## ordered Mg0.5Zn0.5O (Pmc21), O-site N, ordered alloy, 2a site coordinated by 2 Mg and 2 Zn at an average distance of 1.98 Å
r²SCAN results
QTAIM charge of the N atom with the defect in the +3 charge state: -0.27 e
QTAIM charge of the N atom with the defect in the +1 charge state: -1.18 e
QTAIM charge of the N atom with the defect in the 0 charge state: -1.44 e
QTAIM charge of the N atom with the defect in the -1 charge state: -1.92 e